Calculated properties

Formula & System & Method & Remark & Result \\
\hline
a-SiO$_{2}$ with 4.1 OH/nm² & reaction O-H* + SiMe3Cl → O-SiMe3* + HCl (first ligand exchange), 1.45 nm² cell & RPBE//r2SCAN+rVV10 & r2SCAN+rVV10 missed its lab check on barriers; one patch of a glass that a learned potential made; the reference surface relaxed to a lower form & activation energy from the adsorbed state 1.31 eV; saddle-point energy relative to the separated reactants 1.46 eV; E$_{b}$,rev referenced to the adsorbed products 1.12 eV; overall energy barrier including desorption (largest rise from any state to a later one) 1.46 eV \\
otherwise H-covered Si(110) & reaction SiH2Cl2(g) → SiHCl2* + H* (dissociative adsorption) at two top atoms that surface each other across a trough (bare Si and bare Si), 1.25 nm² cell & rev-vdW-DF2//r2SCAN+rVV10 & r2SCAN+rVV10 missed its lab check on barriers; a barrierless path may exist & activation energy from the adsorbed state -0.04 eV; saddle-point energy relative to the separated reactants -0.32 eV; reverse activation energy 2.02 eV; overall energy barrier (largest rise from any state to a later one) 0.00 eV \\